{"formula": "(111) surface of copper, initially bare, with 6.1 sulfur atoms added per square nanometer", "case": "recoil ejection of S from the surface, kick along the outward normal to the S atom, which has 3 S-Cu bonds to the surface and is outermost, 0.66 nm² cell at 0 K, one trajectory after a recoil of 4.769 eV", "xc": "r2SCAN molecular dynamics", "PE gain (t = 10.08 fs) [eV]": 1.13, "PE gain (t = 23.26 fs) [eV]": 2.77, "PE gain (t = 42.09 fs) [eV]": 3.64, "PE gain (t = 67.07 fs) [eV]": 4.12, "PE gain (t = 101.04 fs) [eV]": 4.29}
{"formula": "(111) surface of aluminum, initially bare, with 10.9 fluorine atoms added per square nanometer", "case": "recoil ejection of AlF from the surface, kick along the outward normal to the group AlF as a whole with ligands that it shared with its neighbours, which has 6 Al-Al and 1 F-Al bonds to the surface and whose Al lies 4.28 Å below the highest atom, 0.83 nm² cell at 0 K, one trajectory after a recoil of 4.375 eV", "xc": "r2SCAN molecular dynamics", "PE gain (t = 13.76 fs) [eV]": 0.69, "PE gain (t = 28.19 fs) [eV]": 1.50, "PE gain (t = 44.61 fs) [eV]": 2.12, "PE gain (t = 70.34 fs) [eV]": 2.80, "PE gain (t = 119.37 fs) [eV]": 3.15, "PE gain (t = 168.41 fs) [eV]": 3.00}
{"formula": "one-layer MoS2 with 1.4 S atoms per nm² replaced by Cl", "case": "recoil ejection of MoCl from the surface, kick along the outward normal to the group MoCl as a whole with ligands that it shared with its neighbours, which has 5 Mo-S and 2 Cl-Mo bonds to the surface and whose Mo lies 1.77 Å below the highest atom, 1.40 nm² cell at 0 K, one trajectory after a recoil of 15.32 eV", "xc": "r2SCAN molecular dynamics", "PE gain (t = 12.62 fs) [eV]": 3.12, "PE gain (t = 24.62 fs) [eV]": 4.94, "PE gain (t = 42.08 fs) [eV]": 6.69, "PE gain (t = 60.36 fs) [eV]": 7.99, "PE gain (t = 78.56 fs) [eV]": 7.45, "PE gain (t = 96.86 fs) [eV]": 7.96}
{"formula": "amorphous Al2O3 (bare surface)", "case": "one impact of a neutral 25 eV Ar atom, incident along the normal, aimed at a point 0.1 Å from the highest Al atom, on a line that passes 0.10 Å from Al 0.5 Å below the top and 1.69 Å from O at the top, slab at 0 K, depths below the host's highest atom, negative above it", "xc": "r2SCAN molecular dynamics", "remark": "one trajectory, not a mean; a learned potential made the glass", "PE gain (t = 1.2 fs) [eV]": -0.03, "PE gain (t = 7.1 fs) [eV]": -0.03, "PE gain (t = 13 fs) [eV]": 0.23, "PE gain (t = 19 fs) [eV]": 2.48, "PE gain (t = 25.9 fs) [eV]": 13.21, "PE gain (t = 27.4 fs) [eV]": 12.17}